{"formula": "bixbyite In2O3", "sg": "Ia-3", "case": "Ti replacing In paired with the O self-interstitial, charge +2, spin 1/2, on the In site with 6 O at a mean 2.19 Å, about C1 symmetry, nucleus: In with 6 O at 2.13 to 2.24 Å, 4.94 Å from the atom with the most spin", "xc": "PBEsol on HSE06 geometries", "remark": "the isotropic part lacks core polarization", "¹¹⁵In isotropic hyperfine constant [MHz]": -11.1, "¹¹⁵In dipolar hyperfine coupling T (A∥ = A_iso + 2T) [MHz]": 0.82}